Simulation summary

PBEsol (partly with r2SCAN force constants) + T-matrix and Boltzmann transport gives silicon at the gallium position (Si_Ga) in indium gallium zinc oxide (R3m) (ordered structure, charge state +1, phonon-carrier scattering neglected, defect concentration 1×10²⁰ cm⁻³, directionally averaged) (remark: the same calculation in r2SCAN missed its lab check on dopants that give free carriers; the defect's scattering is probably a little low; the real, disordered material conducts heat much less well) a 200 K lattice thermal conductivity of 37.5 W m-1 K-1, a 400 K lattice thermal conductivity of 15.5 W m-1 K-1 and a 600 K lattice thermal conductivity of 9.74 W m-1 K-1.
optB88-vdW//r2SCAN+rVV10 predicts that the reaction O-[C4H12NSi]* + WCl5 → O-WCl4* + [C4H12NSi]Cl at a full inhibitor layer of bis(dimethylamino)dimethylsilane (bound by SiMe2(NMe2)2 + H* → SiC4H12N* + C2H7N; 2.1 per nm²), less one molecule per cell, on amorphous SiO₂ with 4.1×10¹⁴ OH/cm² (1.45 nm² surface unit cell) (remark: not checked against measurements; one patch of a glass that a learned potential made; the reference layer relaxed to a lower form; the slab has a lower form) has a TS energy relative to separated reactants of 1.11 eV, an activation energy Ea referenced to the adsorbed state of 2.08 eV, a ΔEr for forming the adsorbed products from the non-interacting reactants of -0.57 eV and an energy of the separated products relative to the separated reactants of 0.58 eV.
rev-vdW-DF2 predicts that the band of the antisymmetric Ge-H stretch of GeH2 bonded to Ge (one mode per cell) at the reacting site after the step Ge2H6(g) → Ge2H5* + H* (at neighbouring atoms of two dimers in one row (bare Si and bare Si)) on clean Si(001)-2×1 (2.4 nm² cell) (remark: not checked against measurements; the product may have lower forms) has an absolute IR intensity A per cell (E-field perpendicular to the surface) of 0.9 km/mol.
r2SCAN gives technetium at the hafnium position in baddeleyite-type hafnium(IV) oxide (net spin 0 μB at charge -3 and 1 μB at charge -4, in a metastable form at charge -3) (remark: one charge is never the lowest (negative U); a lower electronic state was found; such energies were too low in their lab check) a vertical emission energy for recombination of a conduction band electron with the defect in charge state -3 of 0.48 eV and a vertical absorption energy for exciting an electron from the defect at charge -4 to the conduction band of 2.43 eV.